tetragonal Ti2Pb3O7 [I4/mmm]
functional: HSE06
computed smallest valence-to-conduction band separation at the same k-point: 3.10 eV
computed E_gap with SO coupling: 2.62 eV
computed min. direct gap (incl. SOC): 2.81 eV

cubic TaNiLaSrO6 [F-43m]
functional: HSE06
computed smallest valence-to-conduction band separation at the same k-point: 4.96 eV
computed E_gap with SO coupling: 4.73 eV

monoclinic CdLiFrO2 [C2/m]
functional: r²SCAN
computed smallest valence-to-conduction band separation at the same k-point: 1.80 eV
computed E_gap with SO coupling: 1.69 eV
computed min. direct gap (incl. SOC): 1.80 eV

C8H16N6NiO4 [P21/c]
functional: HSE06
computed smallest valence-to-conduction band separation at the same k-point: 4.58 eV
computed E_gap with SO coupling: 4.57 eV